Computed values

Within r2SCAN+rVV10, a neutral missing iron atom (V_Fe) in cesium tetrachloroferrate(III) (CsFeCl4) in Pnma, No. 62 (24-site supercell) is found to have a net spin moment of the cell of 16 μB and a largest spin moment on one atom of 3.884 μB.
Sr3V2AsO7 in Cm, No. 8 (pair in the far arrangement) was studied in DFT-r2SCAN, where its net spin moment of the cell equals 2 μB and its largest spin moment on one atom equals 0.399 μB.
Within r2SCAN+D3(BJ)-ATM, a neutral missing oxygen atom (V_O) (next to 5 Li and 1 Ta) in lithium orthotantalate (Li3TaO4) in C2/m, No. 12 (48-site supercell) is found to have a net spin moment of the cell of 2 μB and a largest spin moment on one atom of 0.202 μB.
Within DFT-PBEsol, a neutral missing mercury atom (V_Hg) in HgZn4S5 in I-4, No. 82 (40-site supercell) (remark: doubtful: the moment doesn't fit the electron count, so bands are partly filled on this k-mesh) is found to have a net spin moment of the cell of 0.876 μB and a largest spin moment on one atom of 0.077 μB.
Within DFT-PBEsol, an oxygen substitutional on nitrogen (O_N) (site 1 of 3) in SrMg2CrN4 in Pmn21, No. 31 (substitution level 1/16) is found to have a net spin moment of the cell of 1 μB and a largest spin moment on one atom of 0.581 μB.
Within DFT-PBEsol, a neutral missing cadmium atom (Va_Cd) in a sheet of VCdI4 (36-site supercell) is found to have a net spin moment of the cell of 16 μB and a largest spin moment on one atom of 2.558 μB.
Neutral interstitial indium (In_i) in CaIn2PbCl6 in R3, No. 146 (30-site supercell) was studied in MS2, where its net spin moment of the cell equals 1 μB and its largest spin moment on one atom equals 0.298 μB.
Within DFT-r2SCAN, a silver substitutional on platinum (Ag_Pt) in platinum(II) sulfide (PtS) in P42/mmc, No. 131 (substitution level 1/16) (remark: doubtful: the moment doesn't fit the electron count, so bands are partly filled on this k-mesh) is found to have a net spin moment of the cell of 0.777 μB and a largest spin moment on one atom of 0.165 μB.
Within DFT-r2SCAN, Ta substituting for W in K2WO3S in P-1 (1 in 4) is found to have a net spin moment of the cell of 1 μB and a largest spin moment on one atom of 0.438 μB.
A neutral missing bromine atom (V_Br) in Sr2TeBr2 in P-3m1, No. 164 (30-site supercell) was studied in r2SCAN+D4, where its net spin moment of the cell equals 1 μB and its largest spin moment on one atom equals 0.038 μB.
Within DFT-r2SCAN, Mg substituting for Li in layered LiRhO2 in R-3m (1 in 13) (remark: doubtful) is found to have a net spin moment of the cell of 0.952 μB.
Within LDA+U, a palladium substitutional on yttrium (Pd_Y) in wakefieldite (yttrium orthovanadate) (substitution level 1/8) is found to have a net spin moment of the cell of 1 μB and a largest spin moment on one atom of 0.556 μB.